compound & space group & theory & remark & result \\
\hline
CsW2Cl7 & I4/mmm & r²SCAN+U+rVV10 & - & largest site-resolved magnetic moment 1.68 μ_B; saturation magnetic polarisation J$_s$ 0.00 T; energy advantage of parallel spin alignment over the best alternative arrangement -23 meV per magnetic atom \\
CePd4Sb12 & Im-3 & r2SCAN meta-GGA & - & magnetic moment 0.09 μB per atom \\
orthorhombic K$_4$Ta$_6$O$_{17}$ & Cmmm, no. 65 & r2SCAN meta-GGA & - & formation enthalpy -2.95 eV per atom \\
monoclinic KBiAs & C2/m, no. 12 & HSE06 hybrid DFT & - & calculated bandgap 0.00 eV \\
KNaTeO3 & P6_3 & DFT (PBE) & - & formation enthalpy -1.44 eV per atom \\
YNiAl2 & Cmcm & r2SCAN meta-GGA & - & bulk modulus B 97 GPa \\
monoclinic Li$_{47}$N$_{11}$Te$_7$ & Cm, no. 8 & r2SCAN meta-GGA & - & magnetic moment 0.00 μB per atom \\
orthorhombic K$_5$Mo$_3$Re$_8$O$_{31}$ & Amm2, no. 38 & r2SCAN meta-GGA & the magnetic order is undecided & magnetic moment 0.03 μB per atom \\